First-principles data

| Compound | Space group | Theory | Remark | Energy difference ΔE with respect to the R-3m phase [meV atom⁻¹] |
|---|---|---|---|---|
| spinel MgIn2Se4 | - | rev-vdW-DF2 | - | 20.46 |
| SeS2 | P-3m1 | rev-vdW-DF2 | - | -4.77 |
| Fe3Ni | P4/mmm | WC | doubtful: it includes the strain energy of another functional's geometry | 15.63 |
| Ba2AuN | Cmcm | PBEsol+D3(BJ) | doubtful: it includes the strain energy of another functional's geometry | -15.28 |
| EuNi4Sb2 | P42/mnm | DFT-HSE06 | doubtful: it includes the strain energy of another functional's geometry | 74.00 |
| LaY4 | Cmmm | WC | doubtful: it includes the strain energy of another functional's geometry | 15.06 |
| BaRh2Sn | P63/mmc | DFT (LDA) | doubtful: it includes the strain energy of another functional's geometry | 5.68 |
| HfSTe | P2/m | PET-MAD-S 1.6 (machine-learned potential) | doubtful: it includes the strain energy of another functional's geometry | -11.51 |
| Pt3Ag5 | P4/mmm | vdW-DF-cx | doubtful: it includes the strain energy of another functional's geometry | 24.94 |
| PbMoF6 | P312 | PET-OMat-S (machine-learned potential) | - | -37.79 |
| CuPt-ordered In0.5Ga0.5Sb | - | SevenNet-l3i5 (machine-learned potential) | - | -127.1 |
| NiTe2 | Cmcm | DFT (LDA) | doubtful: it includes the strain energy of another functional's geometry | 0.72 |